[r²SCAN] Ti4C2GeSn [P-6m2], (11-20) surface, 4.7 Å film: work function = 3.39 eV
[GGA-PBEsol] tetragonal C1 Co4 Fe2 Ge2 [#139], (101) surface, d_slab = 12.4 Å (remark: doubtful): work function = 5.00 eV
[HISS] monoclinic Cl2 Co1 S2 [#12], (001) surface, d_slab = 13.9 Å (remark: doubtful: a missing or small moment may come from starting with too little spin, or none): work function = 6.41 eV
[optPBE-vdW] orthorhombic Ag3 Au1 La3 [#44], (100) surface, d_slab = 7.4 Å: work function = 3.29 eV
[HSEsol] Mo1 S2 Ta1 Te2, two-dimensional (2D) nanosheet (remark: doubtful): work function = 5.09 eV
[r²SCAN] tetragonal Cu1 In1 Sn1 [#131], (101) surface, d_slab = 7.3 Å: work function = 4.23 eV
[r2SCAN+SOC] TiRu2Ge [Fm-3m], (110) surface, 8.5 Å film: work function = 4.34 eV
[DFT-LDA] orthorhombic Ca3 In3 Mg2 [#71], (010) surface, d_slab = 7.4 Å: work function = 2.64 eV
[optB88-vdW] Ti4CuGa5 [P4/m], (101) surface, 13.1 Å film: work function = 3.93 eV
[r2SCAN+SOC] rhombohedral Ba1 Ge1 Rh1 Sr1 [#160], (11-20) surface, d_slab = 6.5 Å: work function = 2.50 eV
[DFT-LDA] V, (0001) film, about 11 Å thick, with Nb for the outermost V: work function = 3.65 eV
[r²SCAN] BaSr3Pd [I4mm], (100) surface, 6.0 Å film: work function = 2.40 eV